- Y2ZnGa3(11-20) slab in P3m1, no. 156, thickness t = 4.3 Å: PBEsol WF 3.74 eV
- Sc4CoZnGa2 in R-3m, neutral Zn-on-Co antisite, 32-atom cell, from the pure elements: PBEsol E_f -0.28 eV
- scandium niobate (ScNbO4) in C2/c, no. 15, (010) surface plane, thickness t = 10.5 Å: r2SCAN+D3(BJ) (remark: doubtful: the cells may differ in a second way, such as a distortion that only some of them made, so their differences needn't come from the stated change) E_vac − E_VBM 7.01 eV
- Nb2Ni2GeSi in Pmc21, no. 26: PBEsol electronic DOS in a window of about ±0.4 eV centered on the Fermi energy 0.619 states/eV per atom, Hill-averaged shear modulus G_H 92.27 GPa, Hill-averaged Young's modulus 242.3 GPa, ν_H 0.313, polycrystalline longitudinal sound velocity 6.415 km s⁻¹, isotropic aggregate V_S 3.348 km s⁻¹
- TaMo3Se4Te4 in P1, no. 1, neutral tellurium self-interstitial, 24-atom supercell, referenced to the pure elements: rMS-RPBEl (remark: doubtful: it includes the strain energy of another functional's geometry) E_f 2.55 eV
- Mo2GaC MAX phase in P63/mmc, Br substituting for C, 1 in 8: vdW-DF2 electronic DOS in a window of about ±0.4 eV centered on the Fermi energy 0.652 states/eV per atom
- cesium dibromoiodide (CsIBr2) in R-3m, no. 166, (10-10) surface plane, thickness t = 3.7 Å: HSE06 (remark: doubtful: a label or description may not fit the structure that was computed) E_vac − E_CBM 3.48 eV
- Sc3Ti2TaN6 in C2/m, no. 12, substitutional vanadium on the titanium site, substituted fraction x = 1/6: PBEsol (remark: doubtful) maximum local spin moment 0.548 μB
- Fe4Co4Si3Ge in Pm, no. 6: PBEsol net magnetization 0.70 μB/atom
- SrMoF6 in C2: r²SCAN maximum local spin moment 1.714 μB, optical transition energy (median) 10.98 eV
- Ti9ScAl26 in I4/mmm: HSE06 electronic DOS in a window of about ±0.4 eV centered on the Fermi energy 0.389 states/eV per atom
- Hf2ZrRu3Co3Al3 in Imm2: HSE06 calculated electronic band gap 0.61 eV
- KIrS2(11-20) slab in R-3m, no. 166, thickness t = 9.3 Å: optB86b-vdW calculated electronic band gap 0.27 eV
- Hf3Zr2TaN6 in P3m1, neutral Hf vacancy (site 3 of 3), 48-atom cell: r²SCAN average outward relaxation of the first-neighbor shell around the defect 0.082 Å, greatest distance moved by any host atom 0.085 Å
- Sc5Ru in P-1: PBEsol electronic DOS in a window of about ±0.4 eV centered on the Fermi energy 1.185 states/eV per atom, Hill-averaged shear modulus G_H 36.26 GPa, Hill-averaged Young's modulus 92.35 GPa, ν_H 0.274, polycrystalline longitudinal sound velocity 5.231 km s⁻¹, isotropic aggregate V_S 2.921 km s⁻¹
- RhMn2NiSe8 in C2/m, no. 12: r²SCAN (remark: not the ground state; doubtful: it includes the strain energy of another functional's geometry) formation energy referenced to the P-3m1 phases of RhNi3Se8 and RhMn3Se8 16.23 meV per atom
- CaIrFeGe2 in I-4m2: SOGGA net magnetization 0.17 μB/atom
- cadmium silicon phosphide (CdSiP2) in I-42d, no. 122, substitutional ruthenium on the cadmium site, substituted fraction x = 1/8: WC (remark: doubtful: it includes the strain energy of another functional's geometry) substitutional energy 1.22 eV
- InClBr2 in C2, sheet, 2 layers: LDA E_vac − E_CBM 4.80 eV
- tin selenide (SnSe) in P21/m, no. 11, atomically thin sheet, 1 monolayer: LDA (remark: doubtful: the cells may differ in a second way, such as a distortion that only some of them made, so their differences needn't come from the stated change) conduction-band effective mass 0.07 mₑ
- Y5ScAs3Te3 in Cm, no. 8: PBEsol atomic volume 25.3 Å³/atom
- magnesium telluride (MgTe) in R-3m, no. 166, atomically thin sheet, 2 ML: HSE06+D3 avg. NN distance r_NN 2.778 Å, thickness d from the bottommost to the topmost atom 10.84 Å, avg. interlayer spacing 7.170 Å
- Hf3Zr3P2As2 in Cm: PBEsol electronic DOS in a window of about ±0.4 eV centered on the Fermi energy 0.589 states/eV per atom, formation energy referenced to the Cmcm phases of Hf3PAs and Zr3PAs -0.540 meV per atom
- In5Al in Fmmm, no. 69: r²SCAN a-axis length 10.13 Å, lattice parameter b 10.13 Å, cell parameter along the c axis 11.99 Å
- Ca3Pt3NiPd2Ge6 in F222: PBEsol incompressibility 102 GPa
- BaMg2Au2 in I4/mmm, no. 139, substitutional lithium on the gold site, substituted fraction x = 1/10: r²SCAN substitutional energy 1.60 eV
- Pb2SrCaTe4 in P2/m, no. 10: r²SCAN Debye temperature from elastic constants 196.4 K
- MgIrP in P21/c, no. 14: PBEsol electronic DOS in a window of about ±0.4 eV centered on the Fermi energy 0.223 states/eV per atom, Hill-averaged shear modulus G_H 62.87 GPa, Hill-averaged Young's modulus 161.1 GPa, ν_H 0.281, polycrystalline longitudinal sound velocity 4.802 km s⁻¹, isotropic aggregate V_S 2.648 km s⁻¹
- CaLa2Cu3 in P4/mmm, no. 123: r²SCAN ΔH_f -0.09 eV/atom
- ferric oxide (Fe2O3) in R-3c, no. 167: r²SCAN (remark: doubtful) electronic DOS in a window of about ±0.4 eV centered on the Fermi energy 0.283 states/eV per atom, spin polarization around the Fermi energy -97.42 %
- Ti6ZnBi in Pm-3, no. 200, substitutional germanium on the bismuth site, substituted fraction x = 1/4: HSE06 substitutional energy -1.40 eV
- BaCaTe4 in P4/nbm, (100) surface, 6.9 Å film: N12 E_vac − E_VBM 4.72 eV